Calculated properties

NiRhF6 (Fm-3m) by r2SCAN+U => heat of formation -1.88 eV per atom
strontium zirconium trioxide (SrZrO3) (P4mm, No. 99) by r²SCAN => heat of formation -3.54 eV per atom; vs measured: SrZrO3 (Pnma): formation enthalpy = -3.6634 eV/atom (298 K)
Sr2Pt3AuAl4 (P-4m2, No. 115) by r²SCAN => heat of formation -0.96 eV per atom
C8H12FeKN8 (C2/c, No. 15) by r2SCAN+rVV10 => heat of formation -0.09 eV per atom